Calculated properties

Sr4PtZr3O12(0 1 0) (P-1), O termination above O and SrO, from the bulk band edges
functional: r2SCAN
valence band maximum below the vacuum level: 5.70 eV

SrSn2Se3 (Immm), (101) surface, ending in half a plane of SrSe over SnSe
functional: r²SCAN+rVV10
surface energy per unit area: 0.48 J m⁻²

Ba4In2Te2S5 (P4/mbm), neutral Vac_{In}, at the In-rich extreme
functional: r²SCAN+rVV10
energy of formation: 3.77 eV

nickel germanide(3 1 -2) (C2/m), 2 Ge termination above Ni
functional: r2SCAN
surface energy per unit area: 1.30 J m⁻²

As2O5 (P41212), interstitial Li, in equilibrium with the phases into which the crystal would decompose
functional: r²SCAN with HSE06 band edges
remark: further charges may be stable
defect formation enthalpy with the Fermi energy at midgap: -0.31 eV

4H-SiC (P63mc), As on Si's site next to a vacancy of Si
functional: HSE06
remark: As_Si–v_Si(+1) can rearrange into a lower defect; As_Si–v_Si can rearrange into a lower defect; shallow levels aren't counted
highest thermodynamically stable charge state: 1 e

YVB4(1 0 0) (Pbam), B (out of YVB2) termination above B, YVB (out of YVB2) and B
functional: r2SCAN
outward relaxation of surface B atoms relative to the slab center: -0.25 Å

V4C3 (Cmmm), (010) surface, ending in V2C2 over V2C
functional: r2SCAN
work function Φ: 3.99 eV

Ba2MgGe2O7 (P-421m), Ni on Mg's site
functional: r²SCAN with HSE06 band edges
(2+/+) defect level above the top of the valence band: 0.31 eV
(2+/+) defect level below the bottom of the conduction band: 5.21 eV
(+/0) defect level above the top of the valence band: 2.27 eV
(+/0) defect level below the bottom of the conduction band: 3.25 eV
(0/-) defect level above the top of the valence band: 5.22 eV
(0/-) defect level below the bottom of the conduction band: 0.29 eV

Er2MgSe4 (Fd-3m), interstitial Se
functional: r²SCAN+rVV10 with HSE06 band edges
number of unpaired electrons in the +2 charge state: 0.00
number of unpaired electrons in the +1 charge state: 1
number of unpaired electrons in the 0 charge state: 0.00

Hf2AlSi2 (Immm), single cobalt impurity atom
functional: r2SCAN
remark: it replaces Al; with a chemical potential of -0.01 eV for the replaced atom
impurity solution energy relative to its pure element: -1.29 eV

Nb2CAs MAX phase, one arsenic and one niobium atom with their lattice sites swapped, charge: 0
functional: r2SCAN
formation energy of a close antisite pair: 8.01 eV

Be2GeSiP4 (I-4), Ge vacancy, in the growth that favours it most
functional: r²SCAN with HSE06 band edges
remark: further charges may be stable
defect formation enthalpy with the Fermi energy at midgap: 2.79 eV

arsenopyrite-type RuSbTe, As_{Te}
functional: HSE06
(0/-) defect level above the top of the valence band: 0.01 eV
(0/-) defect level below the bottom of the conduction band: 1.06 eV

8H-zinc sulfide (P6_3mc), H_{i}
functional: HSE06
(+/-) defect level above the top of the valence band: 2.21 eV
(+/-) defect level below the bottom of the conduction band: 1.17 eV

potassium pyrophosphate(10-10) (P6_3/mmc), half a plane of K termination above 4 O
functional: r2SCAN
occupied surface-state energy relative to the VBM: 0.23 eV
mean tensile surface stress (τ11 + τ22)/2: 0.7 N/m